According to r2SCAN, Ag3ZnGa3 in P63/m has an ε″ (interband, 0.5 eV) of 167, an ε″ (interband, 0.75 eV) of 89, an ε″ (interband, 1 eV) of 77, an ε″ (interband, 1.25 eV) of 70, an ε″ (interband, 1.5 eV) of 46 and an ε″ (interband, 2 eV) of 25.